orthorhombic Al4 Hf1 La1 Ni2 [#38] was studied in DFT (r2SCAN), where its worst-axis resistivity scaling figure of merit ρ0 × λ equals 40.5 ×10⁻¹⁶ Ω m².
tetragonal Cr1 O4 Ru1 [#109] was studied in r²SCAN+U, where its worst-axis resistivity scaling figure of merit ρ0 × λ equals 481 ×10⁻¹⁶ Ω m² and its spin polarisation of the current equals 100 %.
orthorhombic Ag1 Au2 In1 Y3 Zn2 [#38] was studied in DFT (r2SCAN), where its worst-axis resistivity scaling figure of merit ρ0 × λ equals 34.5 ×10⁻¹⁶ Ω m².
Cs5Rb2OCl [Cmc21] was studied in r²SCAN+rVV10, where its worst-axis resistivity scaling figure of merit ρ0 × λ equals 135 ×10⁻¹⁶ Ω m².
Within DFT (r2SCAN), Ba3In8Al3 [C2/m] is found to have a worst-axis resistivity scaling figure of merit ρ0 × λ of 32.5 ×10⁻¹⁶ Ω m².
Within DFT (r2SCAN), hexagonal Ni2 Si1 Sr1 [#194] is found to have a worst-axis resistivity scaling figure of merit ρ0 × λ of 107 ×10⁻¹⁶ Ω m².
tetragonal Pt12 Rh1 Sb3 [#123] was studied in DFT (r2SCAN), where its worst-axis resistivity scaling figure of merit ρ0 × λ equals 58.8 ×10⁻¹⁶ Ω m² and its spin polarisation of the current equals 0.0 %.
Within DFT (r2SCAN), monoclinic Nb3 Ti2 Zn2 [#12] is found to have a worst-axis resistivity scaling figure of merit ρ0 × λ of 18.2 ×10⁻¹⁶ Ω m² and a spin polarisation of the current of -5 %.
Within DFT (r2SCAN), orthorhombic Al1 Cu6 Sn1 [#25] is found to have a worst-axis resistivity scaling figure of merit ρ0 × λ of 9.34 ×10⁻¹⁶ Ω m².
tetragonal Al1 In2 Y2 [#127] was studied in DFT (r2SCAN), where its worst-axis resistivity scaling figure of merit ρ0 × λ equals 22.0 ×10⁻¹⁶ Ω m².
tetragonal Au1 Co4 Sc5 [#123] was studied in DFT (r2SCAN), where its worst-axis resistivity scaling figure of merit ρ0 × λ equals 80.0 ×10⁻¹⁶ Ω m².
Mg4Ga5 [C2/m] was studied in DFT (r2SCAN), where its worst-axis resistivity scaling figure of merit ρ0 × λ equals 18.2 ×10⁻¹⁶ Ω m².
Within DFT (r2SCAN), orthorhombic Pd2 Rh3 V3 [#47] is found to have a worst-axis resistivity scaling figure of merit ρ0 × λ of 17.3 ×10⁻¹⁶ Ω m².
tetragonal La2 Ni3 P4 Ru1 [#115] was studied in DFT (r2SCAN), where its worst-axis resistivity scaling figure of merit ρ0 × λ equals 43.4 ×10⁻¹⁶ Ω m² and its spin polarisation of the current equals 13 %.
rhombohedral Ca8 La1 Pd6 [#148] was studied in DFT (r2SCAN), where its worst-axis resistivity scaling figure of merit ρ0 × λ equals 40.1 ×10⁻¹⁶ Ω m².
Ba3Sr2In3 [Immm] was studied in DFT (r2SCAN), where its worst-axis resistivity scaling figure of merit ρ0 × λ equals 164 ×10⁻¹⁶ Ω m².
orthorhombic Ge4 Ir1 La2 Pd1 [#38] was studied in DFT (r2SCAN), where its worst-axis resistivity scaling figure of merit ρ0 × λ equals 47.6 ×10⁻¹⁶ Ω m².
Within DFT (r2SCAN), orthorhombic Ca5 Ga6 La1 [#65] is found to have a worst-axis resistivity scaling figure of merit ρ0 × λ of 20.0 ×10⁻¹⁶ Ω m².
hexagonal nickel germanide [#194] was studied in DFT (r2SCAN), where its worst-axis resistivity scaling figure of merit ρ0 × λ equals 12.0 ×10⁻¹⁶ Ω m².
orthorhombic Ga5 La2 Pd4 [#69] was studied in DFT (r2SCAN), where its worst-axis resistivity scaling figure of merit ρ0 × λ equals 37.4 ×10⁻¹⁶ Ω m².
orthorhombic Ag1 Al2 Au2 Mg1 Y3 [#38] was studied in DFT (r2SCAN), where its worst-axis resistivity scaling figure of merit ρ0 × λ equals 39.3 ×10⁻¹⁶ Ω m².
Within DFT (r2SCAN), Ca3NpHf2N6 [C2/m] is found to have a worst-axis resistivity scaling figure of merit ρ0 × λ of 194 ×10⁻¹⁶ Ω m².
Within DFT (r2SCAN), Y2AgGe2 [P4/mbm] is found to have a worst-axis resistivity scaling figure of merit ρ0 × λ of 19.3 ×10⁻¹⁶ Ω m².
Within DFT (r2SCAN), Ti6IrPd5 [Immm] is found to have a worst-axis resistivity scaling figure of merit ρ0 × λ of 13.4 ×10⁻¹⁶ Ω m².
Within DFT (r2SCAN), orthorhombic Fe2 Pd3 Pt1 [#65] is found to have a worst-axis resistivity scaling figure of merit ρ0 × λ of 12.6 ×10⁻¹⁶ Ω m² and a spin polarisation of the current of 51 %.
Within DFT (r2SCAN), Mg6GaSn2 [Immm] is found to have a worst-axis resistivity scaling figure of merit ρ0 × λ of 28.7 ×10⁻¹⁶ Ω m².
rhombohedral Co1 La1 Zn2 [#160] was studied in DFT (r2SCAN), where its worst-axis resistivity scaling figure of merit ρ0 × λ equals 34.1 ×10⁻¹⁶ Ω m².
orthorhombic C4 Hf6 Zn1 [#63] was studied in DFT (r2SCAN), where its worst-axis resistivity scaling figure of merit ρ0 × λ equals 44.6 ×10⁻¹⁶ Ω m².
orthorhombic Pd5 Rh1 Sn2 [#55] was studied in DFT (r2SCAN), where its worst-axis resistivity scaling figure of merit ρ0 × λ equals 18.3 ×10⁻¹⁶ Ω m².
Within DFT (r2SCAN), tetragonal Cu6 La2 P5 [#139] is found to have a worst-axis resistivity scaling figure of merit ρ0 × λ of 19.7 ×10⁻¹⁶ Ω m².
Within DFT (r2SCAN), tetragonal Fe1 Pt3 Si4 Zr2 [#115] is found to have a worst-axis resistivity scaling figure of merit ρ0 × λ of 65.6 ×10⁻¹⁶ Ω m² and a spin polarisation of the current of -6 %.
orthorhombic Ag3 Cl8 Tc1 [#21] was studied in r²SCAN+rVV10, where its worst-axis resistivity scaling figure of merit ρ0 × λ equals 947 ×10⁻¹⁶ Ω m² and its spin polarisation of the current equals 3 %.